Calculated properties

rhombohedral LaAlO<sub>3</sub>, point defect Co<sub>i</sub> by HSE06 hybrid DFT (remark: a lower state may be missing; this method missed its lab check) → upper limit of the stable charge-state range 3 e, minimum stable charge q<sub>min</sub> 0.00 e
surface reaction RuF5(ads) + AlCl2(ads) → RuF4(ads) + AlCl2F(ads) on Al/Ru-terminated RuAl(110) by harmonic transition-state theory on optB88-vdW//rev-vdW-DF2 (remark: the same calculation in rev-vdW-DF2 missed its lab check on barriers) → base-10 logarithm of the per-site forward rate constant in s⁻¹ at 200 °C and unit coverages 7.6, base-10 logarithm of the per-site forward rate constant in s⁻¹ at 300 °C and unit coverages 8.3, base-10 logarithm of the per-site forward rate constant in s⁻¹ at 400 °C and unit coverages 8.9, common logarithm of the rate constant of the back reaction in s⁻¹ per site, at 300 °C and unit coverages -6.6
amorphous Ga-Zn oxide (Ga:Zn = 5:1), Ga atom (bonded to 4 O at 1.82 to 1.88 Å) (the higher in coupling of 2 such), defect-free, quenched sample 3 by HSE06 on r2SCAN geometries (remark: such values missed their lab check; a learned potential made the glass) → C_Q (e²qQ/h) of ⁷¹Ga 17.3 MHz
β-Ga2O3 (space group C2/m), Al on Ga's site next to Ti on Ga's site, charge +1, on the Ga site with 6 O at 1.94 to 2.07 Å, atom: O with 1 Ga at 1.88 Å, 1 Ti at 1.89 Å and 1 Al at 1.96 Å, 1.9 Å from the defect by HSE06 ΔSCF on r2SCAN geometries (remark: such values missed their lab check) → O 1s XPS chemical shift vs. the equivalent site in the defect-free crystal 0.78 eV, O 1s binding energy minus its site-averaged value in the defect-free lattice 0.55 eV
amorphous Y2O3, reaction Y-O + H2 → Y-H + H-O of one molecule with one Y-O bond, at one 2.29 Å bond picked for a low transition state, with the attacked Y bonded to 6 O, and the leaving O to 3 Y at angles of 104° and 151° to the bond by PBE0-D3(BJ) on r2SCAN+rVV10 geometries (remark: a learned potential made the glass) → calculated band gap at Γ of the host cell before the molecule is added 5.94 eV, calculated Γ-point band gap of the supercell in the pre-reaction complex 5.99 eV
(100) crystal plane of beta-phase ZrF<sub>4</sub>, as a surface, reaction Zr(CH3CN)2* + 4 F* → Zr vacancy + ZrF4(CH3CN)2(g) at a top Zr atom (originally bonded to 6 F), 1.54 nm^2 surface supercell by r2SCAN+rVV10 (remark: not checked against measurements) → etch product desorption energy 4.73 eV
PbZrO<sub>3</sub> (space group Pbam), point defect Au<sub>Pb</sub>, 4h site, CN = 8 (O), d<sub>avg</sub> = 2.73 Å by HSE06 hybrid DFT (remark: spin-orbit coupling matters here, and is left out; less sure for a partly filled d or f shell; the host's gap is unsure) → trap level E<sub>t</sub> − E<sub>v</sub> (+/3+) 0.35 eV, trap depth E<sub>c</sub> − E<sub>t</sub> (+/3+) 3.58 eV, trap level E<sub>t</sub> − E<sub>v</sub> (−/+) 1.41 eV, trap depth E<sub>c</sub> − E<sub>t</sub> (−/+) 2.52 eV, trap level E<sub>t</sub> − E<sub>v</sub> (3−/−) 2.68 eV, trap depth E<sub>c</sub> − E<sub>t</sub> (3−/−) 1.25 eV
the reaction MoO2Cl2* + SiI3* → MoO2Cl* + SiClI3* on Mo/Si-terminated tetragonal MoSi2(110) by rev-vdW-DF2 (remark: this method puts whole depositions too far uphill) → Δ<sub>r</sub>E for separately adsorbed species 0.58 eV
cation-codoped polar orthorhombic HfO<sub>2</sub> containing Al (12.5% of cation sites) and Mo (6.25% of cation sites), cell and ions relaxed to zero stress, single Hf<sub>26</sub>Al<sub>4</sub>Mo<sub>2</sub>O<sub>64</sub> SQS cell by DFT-LDA (remark: not checked against measurements; uncertain, as one strain is very soft) → B<sub>H</sub> 176 GPa, arithmetic mean of the Voigt and Reuss shear moduli 96 GPa
cation-codoped polar orthorhombic Hf<sub>0.5</sub>Zr<sub>0.5</sub>O<sub>2</sub> containing Ba (3.12% of cation sites) and W (3.12% of cation sites), no applied stress, random alloy modelled by one Hf<sub>15</sub>Zr<sub>15</sub>BaWO<sub>64</sub> SQS, single-domain, axis convention: 1 the longest axis, 3 parallel to P on the fluorite-referenced branch by r2SCAN+rVV10 (remark: not checked against measurements) → second-order elastic constant C11 320 GPa, second-order elastic constant C22 375 GPa, second-order elastic constant C33 349 GPa, second-order elastic constant C23 127 GPa, second-order elastic constant C13 91 GPa, second-order elastic constant C12 129 GPa
wurtzite GaN (space group P63mc), B on Ga's site next to In on Ga's site, charge +1, spin 1/2, about C1 symmetry, nucleus: N with 3 Ga at 1.93 Å, with the most spin by HSE06 hybrid DFT → smallest-magnitude principal value of the ¹⁴N hyperfine tensor -5.98 MHz, principal component of A(¹⁴N) with the second-largest magnitude -6.00 MHz, largest-magnitude principal value of the ¹⁴N hyperfine tensor 107 MHz, part of the ¹⁴N hyperfine constant a<sub>iso</sub> due to core-electron spin polarization -38.1 MHz
formation of RhH(Me-amd)Br(CO)<sub>2</sub> from Rh(Me-amd)(CO)<sub>2</sub> and HBr by gas-phase oxidative addition, Me-amd: N,N'-dimethylacetamidinate by ωB97M-V//ωB97X-D3(BJ) (remark: this method missed its lab check on transition metals' reaction enthalpies; the path may end in a higher isomer of the product) → 298 K reaction enthalpy -48.0 kJ/mol, free enthalpy of reaction Δ<sub>r</sub>G at 100 °C and 1 bar 11.8 kJ/mol, free enthalpy of reaction Δ<sub>r</sub>G at 200 °C and 1 bar 28.0 kJ/mol, free enthalpy of reaction Δ<sub>r</sub>G at 300 °C and 1 bar 44.1 kJ/mol, free enthalpy of reaction Δ<sub>r</sub>G at 400 °C and 1 bar 60.1 kJ/mol
Hf–O bond cleavage in Hf(OH)<sub>2</sub>F-OHf(OH)<sub>3</sub> (a cluster model of HfO<sub>2</sub>) by H<sub>2</sub>O<sub>2</sub> in aqueous solution with the reagent's O–O bond left intact, with 3 more explicit water molecules and 1 mol dm⁻³ etchant, entering group attaches to the metal first, not the most favourable route found by ωB97M-V/C-PCM//B3LYP-D4 (remark: this method missed its lab check; the metal has fewer neighbors than in many solids, so may react far more easily than its film; the metal may hold too few waters; ωB97M-V's barriers on metals are below measured ones; forms with a further bridge, which can be much lower, were left out) → maximum Gibbs energy rise from the reactants or any minimum to a later transition state at 25 °C 91.4 kJ/mol
N vacancy near the Si<sub>3</sub>N<sub>4</sub>/polar-Al<sub>0.25</sub>Ga<sub>0.75</sub>N interfaces, 3.9 Å deep in Al<sub>0.25</sub>Ga<sub>0.75</sub>N, measured from interface 1 (metal-polar (0001) face of Al<sub>0.25</sub>Ga<sub>0.75</sub>N against Si<sub>3</sub>N<sub>4</sub>), 4 Ga neighbours by HSE06 hybrid DFT (remark: one site in one model; a metastable level; this method missed its lab check) → (+3/+2) charge transition level above the VBM of Al<sub>0.25</sub>Ga<sub>0.75</sub>N 0.69 eV, CTL (+3/+2) depth below the Al<sub>0.25</sub>Ga<sub>0.75</sub>N CBM 3.03 eV, thermodynamic charge-state transition energy (+3/+2) measured from the valence band top of amorphous Si<sub>3</sub>N<sub>4</sub> -0.11 eV, (+3/+2) charge transition level below the CBM of amorphous Si<sub>3</sub>N<sub>4</sub> 4.55 eV, (+2/+1) charge transition level above the VBM of Al<sub>0.25</sub>Ga<sub>0.75</sub>N 0.59 eV, CTL (+2/+1) depth below the Al<sub>0.25</sub>Ga<sub>0.75</sub>N CBM 3.14 eV
AlAs (space group F-43m), uniaxial tension along [111] superimposed on a constant hydrostatic pressure of 4 GPa, other stress components relaxed, stress and strain relative to the hydrostatic state by r2SCAN meta-GGA → enthalpy per atom at 15% tensile strain relative to zero strain 201.4 meV/atom, enthalpy per atom at 17.5% tensile strain relative to zero strain 263.0 meV/atom, enthalpy per atom at 20% tensile strain relative to zero strain 327.1 meV/atom, enthalpy per atom at 22.5% tensile strain relative to zero strain 390.7 meV/atom
GeO2 on Ge(001), Ge atom (bonded to 3 Ge at 2.47 to 2.49 Å; 0.0 Å from the defect's centre; 1.3 Å into the Ge from the interface) at a Ge dangling bond (backed by three Ge) (charge -1; 1.3 Å into the Ge from the interface) in a stack by PBEsol ΔSCF on HSE06 geometries (remark: atoms' shifts narrowly missed their lab check; one small model of the interface) → Ge 2p chemical shift relative to the same atom in the absence of the defect -0.94 eV, initial-state contribution to the Ge 2p core-level shift relative to the same atom without the defect -0.83 eV, Ge 2p ΔBE, final-state part (with defect minus without, same atom) -0.11 eV
w-AlN, (C<sub>N</sub>–Zr<sub>Al</sub>) defect complex, charge +1, spin 1/2, about C3v symmetry, nucleus: N with 4 Al at 1.89 to 1.90 Å, 2.94 Å from the atom with the most spin, mean of 3 alike by r2SCAN on HSE06 geometries → net spin within the atom's Voronoi cell 0.055 electrons
amorphous multicomponent oxide with In, Ga and Zn cations in a mole ratio of 2:1:3, In atom (bonded to 5 O; 3.59 Å from the defect) at interstitial H (charge -1; as a hydroxyl; nearest metals Zn at 2.4 Å, Zn at 2.5 Å, Ga at 2.5 Å, In at 2.8 Å and Ga at 3.0 Å) by r2SCAN meta-GGA (remark: not checked against measurements; a learned potential made the glass; metals trap two of the electrons, and in HSE06 such forms are almost never as stable as charge +1; includes a lasting rearrangement of the glass; without the cell's charged background, about 0.2 eV higher per unit of positive charge; with the core hole its sign may differ) → ΔE<sub>B</sub>(In 1s, initial state) with respect to the pristine-film In average -0.24 eV, initial-state In 1s core-level binding energy shift relative to the same atom in the defect-free structure 0.00 eV
amorphous ZrF4, reaction Zr(NH3)* + 4 F* → Zr vacancy + ZrF4(NH3)(g) at a top Zr atom (originally bonded to 6 F), 1.39 nm² cell by rev-vdW-DF2//r2SCAN+rVV10 (remark: not checked against measurements; one site of one small amorphous model) → etch product desorption energy 2.79 eV
hydroxylated monoclinic HfO2(-111), with 2.3 terminal OH and 2.3 bridging OH per nm², C atom (in C2H6In; bonded to 3 H and In; one of 2 alike) of the adsorbed product of the step O-H* + InMe3 → O-InMe2* + CH4, coverage 0.76 per nm² by r2SCAN ΔSCF on r2SCAN+rVV10 geometries (remark: its lab check passed, but had no case like this; the product may have lower forms) → C 1s core-level binding energy (CLBE, from the surface's pre-adsorption vacuum level, aligned to one measured peak) 288.85 eV
h-BN, (B<sub>N</sub>–N<sub>B</sub>) defect complex, at the measured lattice, charge -1, spin 1/2, about C1 symmetry, nucleus: B with 2 N at 1.38 to 1.47 Å and 1 B at 1.60 Å, 1.6 Å from the atom with the most spin by HSE06 hybrid DFT (remark: this charge is never the stable one) → ¹¹B quadrupolar coupling constant C<sub>Q</sub> 2.71 MHz, asymmetry parameter of the electric-field-gradient (EFG) tensor 0.79, net spin within the atom's Voronoi cell 0.256 electrons, l = 0 projected spin population in the atom's PAW sphere 0.004 electrons, p contribution to the site's PAW-sphere spin magnetisation 0.116 electrons
β-Si<sub>3</sub>N<sub>4</sub>(10-10) (4.5 NH<sub>2</sub>/nm², 4.5 NH/nm²), C atom (bonded to 3 H and In; C-In 2.21 Å; one of 2 alike) of intact adsorbed InMe3, adsorbate coverage of 0.76 per nm² by PBEsol ΔSCF on r2SCAN+rVV10 geometries (remark: not checked against measurements) → shift in carbon 1s binding energy from that of carbon bonded to 3 H and In in trimethylindium vapour -1.74 eV
amorphous multicomponent oxide with In, Ga and Zn cations in a mole ratio of 1:3:6, O atom (bonded to 2 Ga and 2 Zn; 2.96 Å from the defect) at interstitial H (charge +1; as a hydroxyl; nearest metals Zn at 2.3 Å, Zn at 2.4 Å, Zn at 2.5 Å, Ga at 2.8 Å and Zn at 2.8 Å) by LAK on r2SCAN geometries (remark: such values missed their lab check; a learned potential made the glass) → NQCC C_Q for ¹⁷O -2.26 MHz
ScAl (space group Pm-3m), unsupported Ø 1.32 nm nanowire with [100] axial orientation, made, 24 atoms/cell, cell formula Al<sub>12</sub>Sc<sub>12</sub> by r2SCAN meta-GGA (remark: magnetic here, unlike the bulk, perhaps spuriously) → average bond length change upon relaxation from the ideal cut 0.0 %, max. NW cross-sectional width (nucleus to nucleus) 12.7 Å